Simulation summary

Task: estimate the LDA on r2SCAN+rVV10 geometries result for a free-standing (100) film of 6 cation layers cut from brookite (Pbca) TiO2 (indexed on a 9.2 × 5.4 × 5.1 Å cell, with 1 H2O taken up on each face per 28 Å² cell) (remark: not checked against measurements; these methods wrongly put other TiO2 phases below rutile).
Answer: energy relative to the bulk rutile (P42/mnm) phase and free H2O at 0 K 36.7 meV per cation and energy of the crystal that it was cut from relative to the bulk rutile (P42/mnm) phase -31.7 meV per cation